## Au2CdSiS3Te [Cm]
r2SCAN results
conduction-band effective mass: 0.48 m_0

## Lu2Sc2N2O3 [Cm]
PBEsol results
conduction-band effective mass: 1.06 m_0

## As1 Bi1 Te3 [Cm]
rVV10 results
conduction-band effective mass: 0.18 m_0

## Au1 Li1 O2 [Cmcm]
PBEsol results
conduction-band effective mass: 0.84 m_0

## MgIn2S4 [I-42m]
r2SCAN results
conduction-band effective mass: 0.23 m_0

## Al1 In1 Mg1 Se4 [Imma]
AK13 results
conduction-band effective mass: 0.45 m_0

## La1 Rb2 Te4 Y1 [P2/m]
vdW-DF-cx results
remark: doubtful
conduction-band effective mass: 0.48 m_0

## As2 Ba1 Cd1 Sr1 [Cmc21]
PBEsol results
conduction-band effective mass: 0.11 m_0

## K3Sc2AlSb3H3 [R3]
HSE06 results
conduction-band effective mass: 0.97 m_0

## Ga1 Ge3 Lu3 O14 Si1 [C2/m]
PBEsol results
conduction-band effective mass: 0.36 m_0

## BeZn3Te3S [Cm]
r2SCAN results
remark: doubtful
conduction-band effective mass: 0.20 m_0

## B2CSe [I-42d]
PBEsol results
conduction-band effective mass: 0.32 m_0

## Cd1 S1 Se1 Sn1 [R-3m]
HSE06 results
conduction-band effective mass: 0.21 m_0

## Al1 In1 O7 Si2 [C2]
SG4 results
conduction-band effective mass: 0.43 m_0

## Cs1 Nb1 Rb2 Se3 Te1 [Cm]
r2SCAN+D3(BJ) results
conduction-band effective mass: 1.29 m_0

## Be3 Mg1 O4 [Cm]
MS0 results
conduction-band effective mass: 0.49 m_0